Formula, Symmetry, Method, Remark, Onset of direct absorption at 1 per μm [eV], Computed onset above band gap [eV], Onset of direct absorption at 10 per μm [eV], Direct absorption at 589 nm [per μm], Efficiency of an ideal solar cell 0.5 μm thick by direct absorption [%]
PrNdO2Cl2, "P4mm, No. 99", r2SCAN shifted to the HSE06 gap, 4f levels left out, 6.67, 0.65, 6.90, 0.00, 0.0